First-principles data

According to PBEsol on HSE06 geometries, a defect pair of a substitutional N impurity at the O site and a substitutional Si impurity at the Hf site in HfO$_{2}$ (space group Pca2$_{1}$, No. 29) (q = 0, S = 1/2, 3-fold coordinated O site with a mean Hf–O distance of 2.10 Å, approximate C1 symmetry) (remark: this charge is never the stable one; the electron may be partly the host's own) has an integrated spin density summed over all Hf sites of 0.00 electrons, an integrated spin density summed over all N sites of 0.77 electrons, an integrated spin density summed over all O sites of 0.24 electrons and an integrated spin density summed over all Si sites of -0.01 electrons.
At the PBEsol on HSE06 geometries level, Sr on Hf's site next to a vacancy of O in HfZrO4 (space group Pc) (polar orthorhombic phase, Hf and Zr in alternate (001) planes, charge -1, spin 1/2, on the O site with 2 Hf and 1 Zr at a mean 2.11 Å, about C1 symmetry) shows an integrated spin density summed over all Hf sites of 0.17 electrons, an integrated spin density summed over all O sites of 0.32 electrons, an integrated spin density summed over all Sr sites of 0.15 electrons and an integrated spin density summed over all Zr sites of 0.36 electrons.
At the DD-PBE0 on HSE06 geometries level, a missing Si atom in HfSiO$_{4}$ (space group I4$_{1}$/amd, No. 141) (net charge +2, S = 2 spin state, roughly Cs-symmetric) (remark: a lower, rearranged state exists; the state is in doubt) shows an integrated spin density summed over all Hf sites of -0.06 electrons, an integrated spin density summed over all O sites of 4.07 electrons and an integrated spin density summed over all Si sites of -0.01 electrons.
According to DD-PBE0 on HSE06 geometries, a defect pair of a substitutional Hf impurity at the Si site and a substitutional N impurity at the O site in α-quartz SiO$_{2}$ (space group P3$_{2}$21, No. 154) (spin-1 center in the +1 charge state, symmetry close to C1) has an integrated spin density summed over all Hf sites of -0.02 electrons, an integrated spin density summed over all N sites of 1.88 electrons, an integrated spin density summed over all O sites of 0.13 electrons and an integrated spin density summed over all Si sites of 0.01 electrons.